Computed values

1. SiO2, O primary knock-on atom (PKA), α-quartz structure, PKA coordinated by 2 Si, 180-atom supercell, T = 0 K, recoil direction ~3° from [000-1] and 45° from the direction to a bonded neighbor, impact parameter 1.2 Å to the Si atom 1.1 Å ahead, single trajectory at a PKA energy of 20.6 eV: PBEsol on r²SCAN geometries (remark: not checked against measurements) stored energy E_stored of the displacement damage after structural relaxation 8.73 eV
2. reaction 16 TiAl(s) + Al(CH3)3(g) → 17/2 TiAl2(s) + 9/2 TiH2(s) + 3 TiC(s): rev-vdW-DF2 (remark: this method missed its lab check, putting depositions too far uphill) reaction energy without zero-point or thermal corrections -9.67 eV, ΔrG at 200 °C, pi = 1 bar for every gas -8.26 eV, ΔrG at 300 °C, pi = 1 bar for every gas -7.85 eV, ΔrG at 400 °C, pi = 1 bar for every gas -7.46 eV
3. polar Pca2₁ phase of HfO2 with 6.25 cat.% Si, film orientation (111), biaxial strain -2%, one Hf30Si2O64 SQS, switching path: uniform, via tetragonal: DFT (r2SCAN) (remark: the same calculation in r2SCAN+rVV10 missed its lab check; the tetragonal structure is distorted; real films switch at far lower fields) intrinsic switching field from the maximum slope of the energy path, forward 13.7 MV/cm, Ec,int from the path's maximum slope, backward direction 13.8 MV/cm
4. first transition state in the aqueous oxidation of the Si-Ge bond of Si(SiH3)2(OH)-GeH3 (a cluster model of SiGe) by HO2⁻, 3 further explicit waters, etchant at 1 mol/L, multistep oxidation; at this point: Si-O forms: B3LYP-D4/C-PCM Si-Ge bond distance (bond to the leaving group) 2.435 Å, imaginary-mode frequency νi (magnitude) 90 cm-1, d(Si–O) of the forming bond 2.358 Å, angle between the forming bond and the leaving-group bond 176 °
5. adsorbed Si2H6 on the Si-terminated (111) surface of CoSi2 at a preadsorbed Si coverage of 16.1 atoms nm⁻², cell cross-section 1.12 nm^2: rev-vdW-DF2 (remark: this method missed its lab check on clean surfaces) ΔE_ads (negative for stable adsorption) -0.35 eV, adsorption energy penalty vs. the clean surface (positive = weaker binding) 0.00 eV
6. MgCl2(10-14), ligand transfer Cl* + Hhfac → hfac* + HCl, which hands hfac to a top Mg atom (originally bonded to 5 Cl), 1.56 nm^2 surface supercell: RPBE//r²SCAN+rVV10 (remark: r2SCAN+rVV10 missed its lab check on barriers; a higher saddle may lie on the way; a lower path may exist; the barrier may be largely the molecule's release from another site; the saddle may be that of another motion) activation barrier relative to the adsorbed state 0.53 eV, ETS − E_separated reactants 0.71 eV, reverse reaction barrier with the products still adsorbed 0.05 eV, overall activation energy with desorption included, taken as the largest climb from any state to a later one 0.71 eV
7. the gas-phase ligand exchange SiF4 + AlH(CH3)2 → SiHF3 + Al(CH3)2F: r²SCAN-D4//ωB97X-D3(BJ) (remark: not checked against measurements) ΔH_rxn at 298 K -51.5 kJ mol⁻¹
8. amorphous InGaZnO4 (cooled at 270 K/ps), Ga atom (neighbours O at 1.82, 1.87 and 1.91 Å; H at 1.55 Å; nearest metal Ga at 3.12 Å; 1.55 Å from the defect) at an O vacancy holding one H (charge -1; as H on metal; the missing O was bonded to 1 In, 1 Ga and 2 Zn; nearest metals Ga at 1.9 Å, Zn at 2.4 Å, Zn at 2.5 Å, In at 2.9 Å and Ga at 3.4 Å): HSE06 on r²SCAN geometries (remark: such values missed their lab check; a learned potential made the glass; it may ionize in a larger cell; metals trap two of the electrons, and in HSE06 such forms are almost never as stable as charge +1; the sign means little, as η is near 1) nuclear quadrupole coupling constant C_Q of ⁷¹Ga -24.8 MHz, ηQ 0.99
9. gaseous InMe(SiH3)⁺, singlet, cation of: methyl(silyl)indium: ωB97X-D3(BJ) r(In-C) 2.093 Å, r(In-Si) 2.534 Å, angle between the In–C and In–Si bonds 180 °
10. gas-phase reaction GaHBr2 → GaHBr + Br: r²SCAN-D4//PBE0-D3(BJ) (remark: not checked against measurements) reaction enthalpy for bond cleavage at 298 K 358.9 kJ mol⁻¹
11. Cu (No. 225), decohesion at a (111) layer of interstitial helium atoms, 1 He per 4 primitive in-plane unit cells (planar density 4.52 × 10¹⁴ cm⁻²), electrically neutral cell, fracture plane between layers initially 2.06 Å apart: r²SCAN+rVV10 on r²SCAN geometries (remark: not checked against measurements; the guests' form in the crystal is probably only metastable) E_seg per He atom (bulk → relaxed cleavage surface, negative values weaken cohesion) -4.24 eV, relative change in relaxed W_sep vs. the pure crystal -82.5 %, ideal work of separation to form two relaxed surfaces 0.652 J/m2
12. gas-phase reaction Pt(acac)2 + HF → PtF(acac) + Hacac, acac: acetylacetonato: CCSD(T)//PBE0-D3(BJ) (remark: not checked against measurements) enthalpy of reaction at 298 K 212.4 kJ mol⁻¹